Computed values

Compound	Symmetry	System	Functional	Remark	Proportion of states on the magnetic ions at that gap's poorer edge [%]
Rb3Mn2Br7	I4/mmm	-	PBEsol+DMFT at 600 K	-	0.0
Ca2CrO4	Cmce, orthorhombic	double counting: following, kelvin: 600	PBEsol+DMFT at 600 K	-	0.0
Na2CoTe2	Ibam, orthorhombic	double counting: following, kelvin: 600	PBEsol+DMFT at 600 K	-	64
CaFeSi2O6	C2/c	-	PBEsol+DMFT at 600 K	-	2
Sr2Mn2O5	Pbam	double counting: following, kelvin: 600	PBEsol+DMFT at 600 K	-	60
NaCr3O8	C2/m, monoclinic	-	PBEsol+DMFT at 600 K	-	8
KCrO2	P6_3/mmc, hexagonal	-	PBEsol+DMFT at 600 K	-	76
Sr2CrVO6	Fm-3m	double counting: following, kelvin: 600	PBEsol+DMFT at 600 K	-	7
Cs3FeBr5	I4/mcm, tetragonal	-	PBEsol+DMFT at 600 K	-	85
alpha-MnSe	-	double counting: following, kelvin: 600	PBEsol+DMFT at 600 K	-	0.0
Sr2CoRuO6	C2/m	double counting: following, kelvin: 600	PBEsol+DMFT at 600 K	-	9
Li2CrI4	C2/m, monoclinic	double counting: following, kelvin: 600	PBEsol+DMFT at 600 K	-	57
Li2FeBr4	Cmmm, orthorhombic	-	PBEsol+DMFT at 600 K	-	92
La2NiGaO6	C2/m, monoclinic	double counting: following, kelvin: 600	PBEsol+DMFT at 600 K	-	0.0
FeV2SbO8	Immm, orthorhombic	double counting: following, kelvin: 600	PBEsol+DMFT at 600 K	-	72
Na3Ni2AlO6	C2	-	PBEsol+DMFT at 600 K	-	1
CaNiV2O5	C222_1, orthorhombic	double counting: following, kelvin: 600	PBEsol+DMFT at 600 K	-	85
Ba2CoMoO6	Fm-3m, cubic	-	PBEsol+DMFT at 600 K	-	5
Cs2MnCl5	P4/mmm, tetragonal	double counting: following, kelvin: 600	PBEsol+DMFT at 600 K	-	44
CdMnIn4S8	R3m, rhombohedral	double counting: following, kelvin: 600	PBEsol+DMFT at 600 K	-	0.0
SrFeO4	I41/a	double counting: following, kelvin: 600	PBEsol+DMFT at 600 K	-	42
Fe2Cl3	Cm	double counting: following, kelvin: 600	PBEsol+DMFT at 600 K	-	0.0
CdFeO2	C2/m, monoclinic	double counting: following, kelvin: 600	PBEsol+DMFT at 600 K	-	0.0
ErCrTeO6	P-31c	-	PBEsol+DMFT at 600 K	4f levels left out	67
BiCoAsO6	P312, trigonal	double counting: following, kelvin: 600	PBEsol+DMFT at 600 K	-	0.0
FeRuO4	I4_1md, tetragonal	double counting: following, kelvin: 600	PBEsol+DMFT at 600 K	-	0.0
La2NiTcO6	P2_1/c, monoclinic	double counting: following, kelvin: 600	PBEsol+DMFT at 600 K	-	61
Zn3MnSe4	P-43m, cubic	-	PBEsol+DMFT at 600 K	-	0.0
Rb2LiMoCl6	R-3m	-	PBEsol+DMFT at 600 K	-	80
YCrO4	I41/a	double counting: following, kelvin: 600	PBEsol+DMFT at 600 K	-	0.0
Sr2NiWO6	I4/m, tetragonal	-	PBEsol+DMFT at 600 K	-	4
Na2MgFeO4	P2/c, monoclinic	double counting: following, kelvin: 600	PBEsol+DMFT at 600 K	-	42